| compound | symmetry | functional | calculated density [g/cm³] | cohesive energy [eV/atom] | DOS at EF [per eV per atom] |
|---|---|---|---|---|---|
| tetragonal Ni2LaSi2 | I4/mmm | r²SCAN | 6.37 | 5.29 | 0.71 |